First-principles data

N at a subsurface interstitial site of the Ni/Si-terminated NiSi(010) surface, axes b < a < c, N adlayer of 10.4 atoms/nm² (6 per cell), minimum-energy site ≤ 2.15 Å deep for the most weakly bound atom, with the rest left on the surface / rev-vdW-DF2 (remark: a host atom moved far off its site; metastable, as a structure with a displaced host atom lies lower) / vibrational frequency of N in the fixed host (lowest of three modes): 403 cm⁻¹ / vibrational frequency of N in the fixed host (middle of three modes): 549 cm⁻¹ / vibrational frequency of N in the fixed host (highest of three modes): 672 cm⁻¹